Compound, Space group, Case, Theory, Remark, Result
InLi5N2Te, P4/mmm, -, HSE06, -, calculated smallest direct gap 1.827 eV
NbMoS2Se2, P3m1, -, GFN1-xTB (tight binding), -, volume 17.9 Å³/atom
Zr2NbCN2, Immm, -, PBEsol, doubtful: it includes the strain energy of another functional's geometry, energy of formation -1.45 eV/atom
karrooite (MgTi2O5), Cmcm, +2% biaxial strain in the (100) plane, PBEsol, -, "energy relative to the unstrained cell 6.808 meV/atom; mean in-plane stress, positive in tension 4.768 GPa"
Ru3Ta, Pm-3m, -, MACE-MPA-0 (machine-learned potential), -, shear modulus (Hill average) 117.6 GPa; Young's modulus (Hill average) 306.4 GPa; elastic constant C11 366.8 GPa; elastic constant C12 205.7 GPa; elastic constant C44 151.5 GPa; Poisson's ratio (Hill average) 0.303
MoTaSe4, P-6m2, "uniaxial strain ∥ [11-20]: +3%, transverse dimensions constant", PBE+D3(BJ), -, density of states within about 0.2 eV of the Fermi level 0.436 states/eV per atom
TaTe4, P4/mcc, -, PBEsol, -, bulk modulus 40 GPa
Zn4S3Te, Cm, "under biaxial strain of -3% in the (001) plane, other dimensions fixed", Stillinger-Weber (force field), -, "energy relative to the unstrained cell 26.60 meV/atom; mean in-plane stress, positive in tension -6.883 GPa"
Cd4Te3Se, P-43m, +1% biaxial strain parallel to (111), HSE06, -, calculated smallest direct gap 0.961 eV
Sn2Ge3Si3, P3m1, -, r²SCAN, -, lattice constant a 4.098 Å; lattice constant c 13.54 Å; density 4.550 g/cm³; mean distance to the nearest neighbour 2.470 Å
GaScLa2O6, Fm-3m, -, AM05, -, calculated band gap 3.04 eV
Hf3Se4Te2, P-3m1, -, PBE+D3(BJ), -, energy of formation -1.16 eV/atom
Al4TeSe2S, P3m1, -, GW (G0W0@PBE), -, calculated smallest direct gap 2.373 eV
AuPt, R-3m, -, PET-MAD-S 1.6 (machine-learned potential), -, volume 16.3 Å³/atom
TiLiO2, R-3m, -, LDA, -, volume 10.6 Å³/atom
CdCl2, -, "sheet, uniaxial strain εyy = +1%, y in-plane and ⊥ shortest lattice vector", PBE, -, ionization energy 8.04 eV